Relaxed structures from a DFT study of the gas-phase protolysis WCl6 + (CH3)3CNH2 → W((CH3)3CNH)Cl5 + HCl

They can include metastable forms and fragments. Learned potentials proposed many of the starting structures.

A free molecule (4 C, 5 Cl, 10 H, 1 N and 1 W atoms, singlet), relaxed in ωB97X-D3(BJ):
21
pbc="F F F"
W -2.143 -0.482 0.891
C 2.118 0.194 0.443
H 2.927 0.447 -0.259
H 2.115 0.951 1.243
H 2.346 -0.79 0.883
C 0.77 0.167 -0.292
C 0.801 -0.917 -1.373
H 1.62 -0.702 -2.075
H 0.977 -1.906 -0.923
H -0.135 -0.961 -1.942
C 0.473 1.557 -0.865
H -0.479 1.583 -1.409
H 0.431 2.306 -0.06
H 1.276 1.839 -1.563
N -0.258 -0.179 0.739
H 0.203 -0.279 1.636
Cl -2.648 1.738 1.28
Cl -4.326 -0.919 1.507
Cl -1.567 -0.857 3.103
Cl -2.012 -2.721 0.348
Cl -2.49 -0.069 -1.313

The products' complex (4 C, 6 Cl, 11 H, 1 N and 1 W atoms, singlet), relaxed in ωB97X-D3(BJ):
23
pbc="F F F"
W -1.82 -0.027 -1.667
Cl -0.322 1.402 -2.614
Cl -3.326 0.238 -3.331
Cl -2.647 1.799 -0.532
Cl -0.673 -1.712 -2.52
Cl -3.225 -1.409 -0.583
Cl -0.391 -3.211 0.244
C 0.627 1.734 0.663
H -0.172 2.055 1.349
H 0.467 2.224 -0.305
H 1.585 2.092 1.07
C 0.677 0.21 0.555
C 0.923 -0.389 1.948
H 0.922 -1.488 1.909
H 1.896 -0.044 2.329
H 0.147 -0.061 2.66
C 1.758 -0.278 -0.409
H 1.744 -1.376 -0.472
H 2.742 0.036 -0.029
H 1.64 0.141 -1.416
N -0.672 -0.334 0.113
H -1.315 -0.147 0.881
H -0.563 -1.455 0.159
